Simulation summary

Calculations on an O atom (bonded to 1 In, 1 Ga and 2 Zn; 2.73 Å from the defect) at interstitial H (charge -1; as a hydroxyl; nearest metals Zn at 2.3 Å, In at 2.5 Å, In at 2.6 Å, In at 2.7 Å and In at 2.9 Å) in amorphous InGaZnO4 (cooled at 270 K/ps) with r2SCAN (remark: such values missed their lab check; a learned potential made the glass; metals trap two of the electrons, and in HSE06 such forms are almost never as stable as charge +1) yield a C_Q(¹⁷O) of -4.29 MHz and an asymmetry parameter of the nuclear quadrupole interaction of 0.80.